Calculated properties

Compound  Space group  Functional  Electron MFP at 300 K [nm]
Na₃Tl  I4/mmm  phonons alone in PBEsol, at 300 K  6.0
half-Heusler MgCuBi  F4̄3m  phonons alone in PBEsol, at 300 K  19.3
TcRh₅  P6̄m2  phonons alone in PBEsol, at 300 K  4.9
Na3Ir4As4  I-43m  phonons alone in PBEsol, at 300 K  5.5
ε-NbN  P63/mmc  phonons alone in PBEsol, at 300 K  17.9
WGaAl₄  P6₃22  phonons alone in PBEsol, at 300 K  27.2
Li₂PdGa  F4̄3m  phonons alone in PBEsol, at 300 K  10.2
CaMg2  P63/mmc  phonons alone in PBEsol, at 300 K  14.4
Zr₂SnC MAX phase  -  phonons alone in PBEsol, at 300 K  9.6
IrCuBe2  Fm-3m  phonons alone in PBEsol, at 300 K  14.7
FeSi-type ZrSb  -  phonons alone in PBEsol, at 300 K  9.5
Mg₃In₂B₂  P6̄m2  phonons alone in PBEsol, at 300 K  13.3
SrLaOs₂N₄  P4/mmm  phonons alone in PBEsol, at 300 K  13.8
CaYPo₂  R3̄m  phonons alone in PBEsol, at 300 K  4.0
NaIn₂  Cmcm  phonons alone in PBEsol, at 300 K  8.5
CrB-type VB  -  phonons alone in PBEsol, at 300 K  15.4
Na₂PdF  R3̄m  phonons alone in PBEsol, at 300 K  18.5
AlB2-type ScB₂  -  phonons alone in PBEsol, at 300 K  14.0
ThGeSe  I4/mmm  phonons alone in PBEsol, at 300 K  15.3
Sc₂TlN  P6₃/mmc  phonons alone in PBEsol, at 300 K  7.9
Th₂PPo  R3̄m  phonons alone in PBEsol, at 300 K  6.9
YRhH₃  Pm3̄m  phonons alone in PBEsol, at 300 K  6.1
V7Pt  Pm-3  phonons alone in PBEsol, at 300 K  2.0
La₂AsTe  R3̄m  phonons alone in PBEsol, at 300 K  9.1
ZrTaCN  P4/mmm  phonons alone in PBEsol, at 300 K  5.0
Na3Tl2  R-3m  phonons alone in PBEsol, at 300 K  5.1
CoBe3Zn2  R-3m  phonons alone in PBEsol, at 300 K  13.0
MgIr₂Al  Fm3̄m  phonons alone in PBEsol, at 300 K  47.4
full-Heusler LuPd₂Sn  -  phonons alone in r2SCAN, at 300 K  4.3
RaPd₂Ge  Pmmn  phonons alone in PBEsol, at 300 K  9.9
Ba₂Sb  I4/mmm  phonons alone in PBEsol, at 300 K  2.9
ζ-Ta₄C₃  -  phonons alone in PBEsol, at 300 K  10.0